tetragonal FeNiPt2 (P4/mmm, tetragonal), (111) facet by DFT-r2SCAN → surface energy 1.90 J/m2
Hf8O15F2 (C2/c) by DFT-HSE06 → calculated least direct gap 5.82 eV
trigonal KMgSnSbO6 (P-3, trigonal), (0001) facet by r2SCAN+rVV10 → surface energy 0.31 J/m2
tetragonal Ga4GeSb2Te (I-42m, tetragonal), (102) facet by r2SCAN+rVV10 → ionization potential 4.79 eV
monoclinic Mn2CoNiGe2 (P21/m, monoclinic) by DFT-r2SCAN → density 7.76 g/cm³, energy above competing phases 20 meV/atom, cohesive energy 4.20 eV/atom, states at Fermi level 0.36 per eV per atom
Sc2SiTe (Cmcm) by DFT-r2SCAN → formation energy -1.09 eV/atom
rhombohedral K6Sc7Zr14O14N14 (R3, rhombohedral) by DFT-r2SCAN → volume 13.2 Å³/atom
orthorhombic rubidium perchlorate by r2SCAN+rVV10 → formation energy -0.78 eV/atom [expt.: formation enthalpy = -437.19 kJ/mol (298 K)]